DFT results

| formula | case | functional | remark | O 1s core-level shift (CLS) from the mean O binding energy in the pristine film [eV] |
|---|---|---|---|---|
| amorphous phase of InGaZnO4 (270 K/ps quench) | O atom (neighbours Ga at 1.87 Å (which has 4 O), Zn at 2.07 Å (3 O), Zn at 2.09 Å (4 O), Zn at 2.14 Å (5 O); 3.24 Å from the defect) at interstitial H (charge -1; as H on metal; nearest metals Zn at 1.7 Å, In at 1.8 Å, Zn at 2.9 Å, Ga at 3.2 Å and In at 3.4 Å) | LAK ΔSCF on r2SCAN geometries | not checked against measurements; a learned potential made the glass; usually not the lowest form at this charge; includes a lasting rearrangement of the glass; without the cell's charged background, about 0.2 eV higher per unit of positive charge | 0.16 |